Compound & Space group & Method & Result \\
\hline
potassium calcium iodide (KCaI$_3$) & R3c & r2SCAN+rVV10 & conduction-band density of states effective mass 1.07 m_0; lightest principal electron mass 1.18 m_0; maximum directional electron effective mass 1.39 m_0; CB to CB+1 separation ΔE at the CBM k-point 0.10 eV; DOS effective mass m$_d$* for holes 1.47 m_0; minimum eigenvalue of the hole effective-mass tensor 0.82 m_0 \\
HgAsO3 & P-31m & r2SCAN+D4 & conduction-band density of states effective mass 0.23 m_0; smallest vertical gap to the next band up among states near the conduction band edge 3.63 eV; lightest principal electron mass 0.15 m_0; maximum directional electron effective mass 0.30 m_0; CB to CB+1 separation ΔE at the CBM k-point 3.75 eV; DOS effective mass m$_d$* for holes 1.63 m_0 \\
gold iodide (AuI) & P4$_2$/ncm & r2SCAN+D4 & conduction-band density of states effective mass 1.37 m_0; smallest vertical gap to the next band up among states near the conduction band edge 0.00 eV; lightest principal electron mass 0.42 m_0; maximum directional electron effective mass 0.57 m_0; CB to CB+1 separation ΔE at the CBM k-point 0.09 eV; DOS effective mass m$_d$* for holes 1.22 m_0 \\
Ba$_2$Cd$_2$SbAs$_2$ & C2/m & r2SCAN+rVV10 & conduction-band density of states effective mass 0.41 m_0; lightest principal electron mass 0.17 m_0; maximum directional electron effective mass 2.77 m_0; CB to CB+1 separation ΔE at the CBM k-point 0.47 eV; DOS effective mass m$_d$* for holes 1.00 m_0; minimum eigenvalue of the hole effective-mass tensor 0.16 m_0 \\
ThZrN$_2$S & P3m1 & r2SCAN & conduction-band density of states effective mass 0.88 m_0; lightest principal electron mass 0.44 m_0; maximum directional electron effective mass 0.93 m_0; CB to CB+1 separation ΔE at the CBM k-point 1.74 eV; DOS effective mass m$_d$* for holes 0.77 m_0; minimum eigenvalue of the hole effective-mass tensor 0.57 m_0 \\
bismuth magnesium bromide (BiMg$_3$Br$_3$) & Pm-3m & r2SCAN+rVV10 & conduction-band density of states effective mass 0.43 m_0; lightest principal electron mass 0.28 m_0; maximum directional electron effective mass 0.28 m_0; CB to CB+1 separation ΔE at the CBM k-point 0.00 eV; DOS effective mass m$_d$* for holes 1.49 m_0; minimum eigenvalue of the hole effective-mass tensor 0.62 m_0 \\
ZnGeSbP & P222$_1$ & r2SCAN+rVV10 & conduction-band density of states effective mass 0.78 m_0; lightest principal electron mass 0.25 m_0; maximum directional electron effective mass 0.34 m_0; CB to CB+1 separation ΔE at the CBM k-point 0.01 eV; DOS effective mass m$_d$* for holes 0.74 m_0; minimum eigenvalue of the hole effective-mass tensor 0.32 m_0 \\
Ruddlesden-Popper Ba$_2$PbO$_4$ & - & r2SCAN+rVV10 & conduction-band density of states effective mass 0.46 m_0; lightest principal electron mass 0.43 m_0; maximum directional electron effective mass 0.50 m_0; CB to CB+1 separation ΔE at the CBM k-point 3.03 eV; DOS effective mass m$_d$* for holes 6.59 m_0; minimum eigenvalue of the hole effective-mass tensor 1.96 m_0 \\
mercury bromide (HgBr) & I4/mmm & r2SCAN+D4 & conduction-band density of states effective mass 0.83 m_0; smallest vertical gap to the next band up among states near the conduction band edge 4.02 eV; lightest principal electron mass 0.17 m_0; maximum directional electron effective mass 0.94 m_0; CB to CB+1 separation ΔE at the CBM k-point 4.73 eV; DOS effective mass m$_d$* for holes 4.41 m_0 \\
Rb$_3$Sb$_2$Br$_9$ & P-3m1 & r2SCAN+rVV10 & conduction-band density of states effective mass 0.86 m_0; lightest principal electron mass 0.40 m_0; maximum directional electron effective mass 0.41 m_0; CB to CB+1 separation ΔE at the CBM k-point 0.71 eV; DOS effective mass m$_d$* for holes 2.00 m_0; minimum eigenvalue of the hole effective-mass tensor 0.39 m_0 \\
barium manganese arsenide (BaMn$_2$As$_2$) & I4/mmm & r2SCAN & conduction-band density of states effective mass 0.64 m_0; lightest principal electron mass 0.29 m_0; maximum directional electron effective mass 0.97 m_0; CB to CB+1 separation ΔE at the CBM k-point 0.46 eV; DOS effective mass m$_d$* for holes 1.69 m_0; minimum eigenvalue of the hole effective-mass tensor 0.48 m_0 \\
thallium tin iodide (TlSn$_2$I$_5$) & I4/mcm & r2SCAN+rVV10 & conduction-band density of states effective mass 0.93 m_0; lightest principal electron mass 0.22 m_0; CB to CB+1 separation ΔE at the CBM k-point 1.10 eV; DOS effective mass m$_d$* for holes 2.98 m_0; minimum eigenvalue of the hole effective-mass tensor 1.10 m_0; m$_h$* along the heaviest direction 1.23 m_0 \\